Computed values

AuSn2Te (space group R-3m), 197Au Mössbauer spectrum by r2SCAN+rVV10 => quadrupole splitting (Au) 0.21 mm/s, field gradient Vzz (Au) 1.99 ×10²¹ V/m², field gradient's asymmetry (Au) 0.00
La8Au2In (space group C2/m), 197Au Mössbauer spectrum by r2SCAN => quadrupole splitting (Au) 2.86 mm/s, field gradient Vzz (Au) 26.6 ×10²¹ V/m², field gradient's asymmetry (Au) 0.30
AuRhS2 (space group R-3m), 197Au Mössbauer spectrum by r2SCAN => quadrupole splitting (Au) -5.14 mm/s, field gradient Vzz (Au) -48.5 ×10²¹ V/m², field gradient's asymmetry (Au) 0.00
FePdAu2 (space group P4/mmm), 197Au Mössbauer spectrum by r2SCAN => quadrupole splitting (Au) -0.07 mm/s, field gradient Vzz (Au) -0.63 ×10²¹ V/m², field gradient's asymmetry (Au) 0.00
W2Rh3Ir3 (space group P-6m2), 193Ir Mössbauer spectrum by r2SCAN => quadrupole splitting (Ir) -0.62 mm/s, field gradient Vzz (Ir) -3.53 ×10²¹ V/m², field gradient's asymmetry (Ir) 0.94
ScPdAu (space group Cmcm), 197Au Mössbauer spectrum by r2SCAN => quadrupole splitting (Au) -2.47 mm/s, field gradient Vzz (Au) -23.2 ×10²¹ V/m², field gradient's asymmetry (Au) 0.05
TiRh2Au (space group P4/mmm), 197Au Mössbauer spectrum by r2SCAN => quadrupole splitting (Au) -0.69 mm/s, field gradient Vzz (Au) -6.54 ×10²¹ V/m², field gradient's asymmetry (Au) 0.00
Ru3IrGa4 (space group Pmmm), 193Ir Mössbauer spectrum by r2SCAN => quadrupole splitting (Ir) 1.31 mm/s, field gradient Vzz (Ir) 8.45 ×10²¹ V/m², field gradient's asymmetry (Ir) 0.21